| Compound | Symmetry | Functional | Result |
|---|---|---|---|
| La₂Rh₄GaAs₃ | P-4m2 | DFT (r2SCAN) | mean La Bader volume 20.7 Å3; mean Rh Bader volume 18.9 Å3; mean Ga Bader volume 14.1 Å3; mean As Bader volume 18.1 Å3 |
| K2CaI4 | Pbam | r2SCAN+rVV10 | abs(CQ) for Ca 1.38 MHz; max. NQR freq. (Ca) 0.286 MHz |
| ZnMoPoO₆ | P2₁2₁2 | r2SCAN+rVV10 | effective mass of electrons 1.50 m_0 |
| KGaAs₂O₇ | P-1 | DFT (r2SCAN) | mean K Bader volume 20.4 Å3; mean Ga Bader volume 6.8 Å3; mean As Bader volume 7.8 Å3; mean O Bader volume 15.5 Å3 |
| Tl2CdUBr8 | P2/m | r2SCAN+U | hole band mass in a direction inclined at 6° to [001] 1.8 m_0; b-axis hole effective mass 4.9 m_0; hole mass 6° off the bc-plane normal 5.2 m_0 |
| LaNbIr₂Al | I-4m2 | DFT (r2SCAN) | nearest-neighbour Ir–Al distance 2.59 Å; nearest-neighbour Ir–Ir distance 2.59 Å; nearest-neighbour Nb–Ir distance 2.59 Å; nearest-neighbour La–Ir distance 3.26 Å |
| Ba₃InAlSi₂ | Imm2 | DFT (r2SCAN) | mean Ba Bader volume 31.5 Å3; mean In Bader volume 33.3 Å3; mean Al Bader volume 19.2 Å3; mean Si Bader volume 41.4 Å3 |
| Ca2Ga2Ge | C2/m | DFT (r2SCAN) | number of electrons in occupied 4s states per Ga atom 1.3; occupied Ga 4s band center relative to the Fermi level -6.30 eV; number of electrons in occupied 4p states per Ga atom 2.6; occupied Ga 4p band center relative to the Fermi level -2.56 eV; number of electrons in occupied 4s states per Ge atom 1.4; occupied Ge 4s band center relative to the Fermi level -8.95 eV |
| Cs₂NbF₆ | C2/m | DFT (r2SCAN) | effective mass of electrons along the crystallographic a axis 22 m_0 |
| UTeO₆ | P2₁/c | DFT (r2SCAN) | theoretical band gap Eg 1.98 eV |
| Ti₁₂SnBi₃ | Pmmm | DFT (r2SCAN) | average Ti Bader charge 0.56 e; average Sn Bader charge -1.78 e; average Bi Bader charge -1.63 e |
| Pd7AuGe2 | I4/mmm | DFT (r2SCAN) | intensity reflection coefficient at 450 nm 50 %; intensity reflection coefficient at 550 nm 52 %; intensity reflection coefficient at 633 nm 58 %; intensity reflection coefficient at 650 nm 60 % |
| C₂₂H₃₂N₄O₄ | P-1 | r2SCAN+rVV10 | band gap pressure coefficient 16.1 meV/GPa; theoretical dE_g/d ln V -0.18 eV; theoretical V(∂Eg^dir/∂V) -0.33 eV; B 11.0 GPa |
| Fe₂Mo₃O₈ | Cmc2₁ | r2SCAN+U | b-axis electron effective mass 7.5 m_0; effective mass of electrons along the crystallographic a axis 13 m_0; effective electron mass in the c direction 21 m_0 |
| Si₃PH₉ | P2₁/c | r2SCAN+rVV10 | incompressibility 7 GPa |
| CaCu₂AgAs₂ | P-3m1 | DFT (r2SCAN) | density of states at the Fermi energy 0.49 per eV per atom |